First-principles data

At the RPBE level, a single W adatom on Al(111) with Ti in a quarter of its top layer (remark: the same calculation in r2SCAN+rVV10 missed its lab check on metal adatoms; the added element's arrangement is assumed) shows an adatom binding energy relative to the free atom (negative = bound) of -3.728 eV.
According to HSE06+D3(BJ)//r2SCAN+rVV10, a single Nb adatom on monolayer 1T-ZrS2 (remark: the same calculation in r2SCAN+rVV10 missed its lab check on metal adatoms) has an adatom binding energy relative to the free atom (negative = bound) of -5.220 eV.
At the GGA-PBEsol level, an adsorbed Mo monomer on a pseudomorphic Pd double layer on Cu(100) (remark: the same calculation in r2SCAN+rVV10 missed its lab check on metal adatoms; the adatom is partly embedded, or the surface buckles under it; probably depends on the cell's size; functionals disagree on its spin; the added element's arrangement is assumed) shows an adatom binding energy relative to the free atom (negative = bound) of -6.865 eV.